First-principles data

With mBEEF, we obtain for Pt incorporated on the Ni sublattice in Pd3Ni3In14 (space group R3m) (on 1 of 6 sublattice sites) a density of states N(E) averaged over approximately E_F ± 0.4 eV of 0.256 states/eV per atom.